DFT results

With hybrid DFT (HSE06), we obtain for tetragonal yttrium cobalt platinum boride Y₂CoPtB (P4/mmm, tetragonal) a formation energy from the elements of -0.42 eV/atom. Calculations on tetragonal cadmium zinc oxide CdZn₃O₄ (P-4m2, tetragonal) with DFT (r2SCAN) yield a formation energy from the elements of -1.52 eV/atom.